Within PBEsol, the band of the Ge-Si stretch of SiH2 bonded to Cl and Ge (mixed with the motion of the slab's own bonds; one mode per cell) at the reacting site after the step SiH2Cl2(g) → SiH2Cl* + Cl* (at two bonded surface atoms (bare Ge and bare Ge)) on otherwise H-covered Si(110) (1.3 nm² cell) (remark: not checked against measurements; the product may have lower forms; less sure, as it couples to atoms that were held) is found to have an out-of-plane IR intensity per cell of 0.0 km/mol.
Within r2SCAN+rVV10, the band of the skeletal bend at CH bonded to two C (mixed with the C-C stretch of CH bonded to two C; skeletal bend at C bonded to two C and Si; the highest in wavenumber of 3 such; one mode per cell) at the reacting site after the step O-H* + SiPh(OMe)3 → O-SiPh(OMe)2* + MeOH on a-SiO₂ surface at a coverage of 4.1 OH/nm² (1.5 nm² per periodic cell) (remark: not checked against measurements; one small patch, and a learned potential made the glass; the product may have lower forms) is found to have an out-of-plane IR intensity per cell of 1.4 km/mol.